Computed values

Task: estimate the DFT-PBE result for CsK2Sb in Fm-3m.
Answer: volumetric mass density 3.30 g/cm³, energy relative to the most stable decomposition products 5 meV atom⁻¹ and atomization energy per atom 1.69 eV per atom

Q: What does DFT-r2SCAN give for BaCu2S2 in P-3m1?
A: The E_f is -1.0 eV per atom.